Within DFT (r2SCAN), monoclinic In₃AlN₃Sb [#6] is found to have a mean distance from the In site to its first shell of neighbours of 2.145 Å.
Within hybrid DFT (HSE06), MgRh4CoGa2 [P4/mmm] (+2.4% shear strain between [001] and [110]) is found to have a density of states within about 0.2 eV of the Fermi level of 0.290 states/eV per atom, a spin polarisation near the Fermi level of -12.66 % and a largest spin moment on one atom of 2.473 μB.
Within hybrid DFT (HSE06), Pb2SeBr2 [R-3m] (-3.6% uniaxial strain along [1-100], other dimensions held) is found to have a computed smallest direct gap of 1.963 eV.
rhombohedral Hg₂Mg₃S₄Se [#160] (shear strain of +3% between the [11-20] and [0001] directions) was studied in DFT (PBEsol), where its computed smallest direct gap equals 0.531 eV.
Within DFT (r2SCAN), Mg2Hg2SSe3 [R3m] is found to have a mean electron mass of 0.08 electron masses.
Within DFT (r2SCAN), Cu4Ge2SeSTe4 [Cm] is found to have a volume of 24.4 Å³ per atom.
Ru3GaC [Pm-3m] (on the lattice of Co3GaC) was studied in SOGGA, where its density of states within about 0.2 eV of the Fermi level equals 0.738 states/eV per atom, its shear modulus (Hill average) equals 290.1 GPa, its Young's modulus (Hill average) equals 767.7 GPa, its elastic constant C11 equals 1314 GPa, its elastic constant C12 equals 429.2 GPa and its elastic constant C44 equals 217.2 GPa.
rhombohedral KMg₄As₃ [#166] (constrained to the KMg₄Sb₃ lattice) was studied in MS2, where its computed band gap equals 0.64 eV.
orthorhombic Ag₃PSe₄ [#31] (+3% biaxial strain in (001), no Poisson relaxation) was studied in DFT (PBEsol) (remark: doubtful: the gap is so narrow that the bands may be inverted), where its mean electron mass equals 0.12 electron masses.
Within r2SCAN+rVV10, cubic Sr₃MnO [#221] (remark: doubtful) is found to have a spin polarisation near the Fermi level of 43.95 %.
monoclinic C₁₄H₄Se₁₂ [#4] was studied in HSE06+D3 (remark: doubtful: two programs disagree under rVV10), where its mean electron mass equals 3.74 electron masses.
FeAl [Pm-3m] (+1.6% biaxial strain in the (111) plane) was studied in DFT (r2SCAN) (remark: doubtful: the cell's symmetry or starting geometry may have kept it from a lower structure), where its net moment equals 1.09 μB per atom.
Within OFR2, tetragonal Li₃PO₄ (lithium phosphate) [#121] is found to have a mean electron mass of 0.61 electron masses.
rhombohedral Ga₂AlB₂P₅ [#160] (R3m chemical order, 36% hetero-pairs) was studied in PET-OMAD-S (machine-learned potential), where its energy of formation equals -0.22 eV per atom.
Within AM05, trigonal AgAlS₂ (silver aluminium sulfide) [#156] (uniaxial [11-20] strain of -0.5%) is found to have an energy relative to the unstrained cell of 0.165 meV/atom and a uniaxial stress, positive in tension of -0.541 GPa.
Within optB88-vdW, Mg2Pd5Ag3Au2 [Cm] (at 5 GPa) is found to have a density of states within about 0.4 eV of the Fermi level of 0.351 states/eV per atom.